According to r²SCAN, monoclinic zirconium molybdate in C2/c has a lowest optical phonon at the zone centre (negative if imaginary) of 65.64 cm⁻¹, a mean electronic relative permittivity of 4.555 and a long-wavelength refractive index (mean over directions) of 2.134.
According to rVV10, lithium phosphate in P-3m1 has a lowest optical phonon at the zone centre (negative if imaginary) of 131.6 cm⁻¹.
At the PBEsol level, ordered Hg0.5Cd0.5Se0.5Te0.25S0.25 in P1 shows a lowest optical phonon at the zone centre (negative if imaginary) of 24.57 cm⁻¹.
At the r²SCAN level, ordered PbS0.75Te0.25 in R3m shows a lowest optical phonon at the zone centre (negative if imaginary) of 22.98 cm⁻¹.